- MoPt2-type VPt2 (Immm), +2.4% biaxial strain in the (100) plane: LAK density of states within about 0.2 eV of the Fermi level 0.631 states/eV per atom, mean Fermi velocity 5.192 10⁵ m/s
- LuPrSn6 (P4/mmm), +0.8% biaxial strain in the (001) plane: r²SCAN density of states within about 0.2 eV of the Fermi level 0.701 states/eV per atom, spin polarisation near the Fermi level 36.81 %, largest spin moment on one atom 2.190 μB